At the scalar-relativistic ωB97M-V level, a two-atom system of uncharged Al and Sn in free space (head-on impact, CM-frame energies, lowest electronic state obtained) (remark: not checked against measurements; the basis may hold a barely bound electron too tightly) shows a closest-approach distance at 3000 eV of 0.3625 Å.
At the a mean-field microkinetic model on rev-vdW-DF2 (worse than guessing on published processes) level, thermal ALD of Ru on Ru(0001) using Ru(acac)3 and HCOOH (doses: 10 Pa for 2 s then 100 Pa for 10 s, with 5 s purges, acac: acetylacetonate) (remark: this model missed its lab check; the model has no sink for the precursor's carbon, so any that stays limits growth; no growth of Ru, with solid C favoured; that may be false, as this functional puts deposition too far uphill) shows a net growth per cycle (GPC) of Ru at 200 °C of 0.00 atoms/nm².
According to LAK on r²SCAN geometries, an O atom (bonded to 2 Ga and 1 Zn at 1.82 to 1.91 Å) in low-density amorphous InGaZnO$_{4}$ (5.53 g/cm³) (undefected host, quenched structure no. 2) (remark: such values missed their lab check; a learned potential made the glass) has a nuclear quadrupole coupling constant C_Q of ¹⁷O of 4.58 MHz.
At the rev-vdW-DF2//r²SCAN+rVV10 level, the etch step (*Ge)2(*GeH)GeF + HF(g) → (*Ge)(*GeH)GeF2 + *GeH (HF breaking the Ge-Ge back bond) on Ge(100)-(2×1):H with one H per dimer atom (simulation cell of 1.28 nm²) (remark: not checked against measurements) shows an E$_{ads}$ of the reactant (negative if bound) of -0.51 eV and a ΔE (separated reactants → product) of 0.10 eV.
According to r²SCAN, TiN (Fm$\bar{3}$m, No. 225) (tensile axis [111], superimposed isotropic tension held at 2 GPa, remaining stresses relaxed, with the hydrostatically expanded crystal as the stress and strain reference) (remark: past the first instability in r2SCAN) has a minimum acoustic wave modulus ρv_min² (15% strain in tension) of 53.6 GPa, a minimum acoustic wave modulus ρv_min² (22.5% strain in tension) of -31.6 GPa and a minimum acoustic wave modulus ρv_min² (35% strain in tension) of -134.2 GPa.
At the DD-PBE0 + transition-state theory with r²SCAN prefactors level, H interstitial in 4:1:1 (In:Ga:Zn) amorphous In-Ga-Zn oxide (structure 7, 174 atoms per cell) (remark: a learned potential made the glass; the activation energy is too high, to judge by measurements; corrected for the glass's own relaxation) shows a lg(D / cm² s⁻¹) at 100 °C for q = +1 of -15.5, a lg(D / cm² s⁻¹) at 200 °C for q = +1 of -12.5, a lg(D / cm² s⁻¹) at 300 °C for q = +1 of -10.5 and a lg(D / cm² s⁻¹) at 400 °C for q = +1 of -9.2.
At the GGA-PBEsol level, Ag self-diffusion along the Σ17 (410)[001] symmetric tilt grain boundary in fcc Ag (remark: the same calculation in r2SCAN missed its lab check; may depend on the cell's width) shows an activation energy for Ag self-interstitial migration along [1$\bar{4}$0] of 0.95 eV.
At the ωB97M-V//ωB97X-D3(BJ) level, the gas-phase dissociation InCl(NMe3)⁻ → In(NMe3)⁻ + Cl (remark: not checked against measurements) shows a reaction energy for dissociation at 0 K of 4.78 eV.
According to r²SCAN+rVV10, HfBr$_{4}$/hydroxylated α-Al$_{2}$O$_{3}$(0001), bridging OH density 15.3 nm⁻² (molecular adsorbate, areal density 0.73 nm⁻²) has a deformation energy of the surface of 1.88 eV, an adsorbate contribution to the deformation energy of 3.64 eV, an adsorbate-surface interaction energy relative to the deformed fragments of -8.25 eV, an E$_{ads}$,nl (nonlocal dispersion part of the adsorption energy) of -0.69 eV, a ΔZPE of adsorption of 0.02 eV and a highest harmonic wavenumber of the adsorbate of 204 1/cm.
At the r²SCAN molecular dynamics level, one impact of a neutral 15 eV Ar atom on bare Cu(111) surface (θ$_{i}$ = 0° from the normal, aim point 0.1 Å off the topmost Cu, impact parameter b = 0.10 Å (top Cu) and 1.36 Å (Cu, 2.1 Å deep), T$_{slab}$ = 0 K, depth = 0 at the topmost host atom, positive downward) (remark: one trajectory, not a mean) shows a projectile's kinetic energy 79.2 fs into the simulation of 2.44 eV, a projectile's kinetic energy 98 fs into the simulation of 2.50 eV and a projectile's kinetic energy 116.7 fs into the simulation of 2.50 eV.
At the LDA on r²SCAN+rVV10 geometries level, the 180° domain wall on (010) in polar orthorhombic (Pca21) HfO2 (with the tetragonal pattern reversed and the polar layers shifted by half a cell, strained across the polar axis by +1.5% along a and 0% along b) (remark: not checked against measurements) shows an E$_{DW}$ of 441.2 mJ/m² and a barrier to translate the whole wall by one step with each O remaining in its original cation tetrahedron of 297.3 mJ/m².
According to rev-vdW-DF2//r²SCAN+rVV10, the reaction HfCp2Cl2 → Hf(C5H5)2Cl* + Cl* (HfCp2Cl2 = dichlorobis(cyclopentadienyl)hafnium) on amorphous Ta2O5 with 4.7 OH per nm² (1.27 nm² cell) (remark: r2SCAN+rVV10 missed its lab check on barriers; one patch of a glass that a learned potential made; the slab has a lower form) has an activation energy from the adsorbed state of 0.46 eV and an apparent barrier (transition state vs. separated reactants) of -0.82 eV.
According to transition-state theory on rev-vdW-DF2//r²SCAN+rVV10, the reaction C3H4F3S* → C3H3F3 + S* + H* at a full inhibitor layer of CF3C2H4SH (bound by CF3C2H4SH + NH2* → C3H4SF3* + NH3; 3.4 per nm²) on amorphous Si3N4 with 4.3 NH2 and 4.3 NH per nm² (1.16 nm² cell) (remark: r2SCAN+rVV10 missed its lab check on layers' densities and losses; its edge-sharing tetrahedra may be unusually reactive; one patch of a glass that a learned potential made; the loss may only thin the layer; the slab has a lower form) has a log₁₀ of the net reaction rate per surface site (s⁻¹) at 150 °C, side reactions ignored of -7.7, a log₁₀ of the net reaction rate per surface site (s⁻¹) at 250 °C, side reactions ignored of -3.8, a log₁₀ of the net reaction rate per surface site (s⁻¹) at 350 °C, side reactions ignored of -1.1 and a log₁₀ of the net reaction rate per surface site (s⁻¹) at 450 °C, side reactions ignored of 0.9.
According to B2GP-PLYP-D3(BJ)//ωB97X-D3(BJ), the gas-phase dissociation SbEtCl2 → SbCl2 + C2H5 (remark: not checked against measurements) has a dissociation energy at 0 K of 2.37 eV.
At the binary-encounter-Bethe (BEB) theory on Hartree-Fock orbitals with an ωB97M-V threshold level, gaseous SiClBr2I (name: dibromochloroiodosilane) (remark: not checked against measurements) shows a σ$_{ion}$ (total, electron impact, 70 eV) of 18.0 Å², a σ$_{ion}$ (total, electron impact, 100 eV) of 16.8 Å², a σ$_{ion}$ (total, electron impact, 200 eV) of 12.6 Å², a σ$_{ion}$ (total, electron impact, 500 eV) of 7.01 Å² and a σ$_{ion}$ (total, electron impact, 1000 eV) of 4.16 Å².
At the r²SCAN ΔSCF level, interstitial Pt in alpha-quartz SiO2 (P3221) (charge +2, atom: Si with 4 O at 1.57 to 1.70 Å, 2.7 Å from the defect) (remark: such values missed their lab check; the frozen core may make Si's shifts 10 to 20% too large) shows a Si 2p core-electron binding energy shift (ΔCEBE) relative to the pristine lattice of 2.68 eV, an initial-state Si 2p binding-energy shift with respect to the pristine crystal of 2.84 eV and a final-state contribution to the Si 2p core-level shift relative to the perfect crystal of -0.16 eV.
At the GGA-PBEsol level, Pt$_{3}$Al (I4/mcm, No. 140) (structure optimized with r2SCAN) (remark: the lattice has imaginary phonons at 295 K in one or more functionals) shows a ρ₀λ product along a (constant mean free path approximation) of 11.9 ×10⁻¹⁶ Ω m², a ρλ along the c axis at constant λ of 15.4 ×10⁻¹⁶ Ω m² and a ρ×λ figure of merit (constant mean free path, from the isotropic average of the conductivity tensor) of 12.9 ×10⁻¹⁶ Ω m².
At the a collision-limit estimate on ωB97M-V//PBE0-D3(BJ) with Lindemann falloff level, the gas-phase reaction CH3NH2 → CH2NH2 + H (remark: not checked against measurements) shows an upper bound on the rate constant as log10(k/s⁻¹), 300 °C, 100 Pa N$_{2}$ of -19.1.
According to rev-vdW-DF2, InMe3 adsorbed on Ir(111), with a quarter layer of O in fcc hollows (2×2) (coverage 0.98 per nm², reacted: split into InCH3 (on Ir) and 2 × CH3 (on Ir), 2 In-C bonds opened) (remark: not checked against measurements; other products may be lower) has a ΔE$_{ads}$, reactive, from the gas phase (exothermic < 0) of -3.44 eV.
At the scalar-relativistic PBE0 level, a two-atom system of uncharged Al and Sc in free space (head-on impact, CM-frame energies, lowest electronic state obtained) (remark: not checked against measurements) shows a closest-approach distance at 1 eV of 1.983 Å, a closest-approach distance at 3 eV of 1.803 Å, a closest-approach distance at 10 eV of 1.485 Å, a closest-approach distance at 30 eV of 1.214 Å, a closest-approach distance at 100 eV of 0.929 Å and a closest-approach distance at 300 eV of 0.647 Å.
According to r²SCAN, an O atom (bonded to 2 Ga and 1 Zn; 3.85 Å from the defect) at an O vacancy (charge 0; the missing O was bonded to 1 Ga and 3 Zn; nearest metals Zn at 1.5 Å, Ga at 1.5 Å, Zn at 2.0 Å, Zn at 2.3 Å and Zn at 3.4 Å) in amorphous In-Ga-Zn oxide (In:Ga:Zn = 1:3:6) (remark: such values missed their lab check; a learned potential made the glass) has a nuclear quadrupole coupling constant C_Q of ¹⁷O of 4.90 MHz and an EFG tensor asymmetry of 0.46.
At the optB88-vdW//rev-vdW-DF2 level, CHOH adsorbed on Mo(110) precovered with 10.7 O per nm² (1.12 nm² cell) (remark: the same calculation in rev-vdW-DF2 missed its lab check on clean surfaces; an adsorbed state may be short-lived; the layer has a lower arrangement that the search missed) shows a weakening of adsorption relative to the clean surface (positive if weaker) of 0.20 eV.
According to rev-vdW-DF2, the reaction CH2NH2* → CH2NH* + H* on N-terminated ε-TaN(10-11) (remark: not checked against measurements) has a Δ$_{r}$E for separately adsorbed species of -1.28 eV.
According to PBEsol on rescaled r²SCAN geometries, the F–vacancy complex in W (Im$\bar{3}$m, No. 229) (equilibrated vacancies, P_F$_{2}$ = 1 bar, provided no compound phase forms) (remark: not checked against measurements) has a base-10 logarithm of the solid solubility of fluorine at 100 °C in atoms per matrix atom of -32.8, a base-10 logarithm of the solid solubility of fluorine at 400 °C in atoms per matrix atom of -19.5 and a base-10 logarithm of the solid solubility of fluorine at 800 °C in atoms per matrix atom of -13.2.